First-principles data

According to r2SCAN, Rh substituting for Zn in wurtzite ZnO (P63mc) (1 in 18) has a net μ_spin per cell of 3.001 μB and a highest spin magnetic moment among all atomic sites of 2.170 μB.